{"compound": "first intermediate in the aqueous cleavage of the B-N bond of B(NH2)2-NHB(NH2)2 (a cluster model of boron nitride) by F⁻", "system": "3 further explicit waters, etchant at 1 mol/L, associative path; at this point: adduct", "method": "ωB97M-V/SMD//B3LYP-D4", "B-N Wiberg bond order (bond to the leaving group)": 0.81, "intrinsic atomic orbital charge on the central B [e]": 0.80, "intrinsic atomic orbital charge on the leaving N [e]": -0.87, "B-F Wiberg bond order (new bond)": 0.62}
{"compound": "first transition state in the aqueous cleavage of the B-N bond of B(NH2)2-NHB(NH2)2 (a cluster model of boron nitride) by HF with H3O⁺", "system": "3 further explicit waters, etchant at 1 mol/L, its parts already together, associative path; at this point: B-F forms", "method": "ωB97M-V/SMD//B3LYP-D4", "B-N Wiberg bond order (bond to the leaving group)": 0.96, "intrinsic atomic orbital charge on the central B [e]": 0.78, "intrinsic atomic orbital charge on the leaving N [e]": -0.82, "B-F Wiberg bond order (forming bond)": 0.25}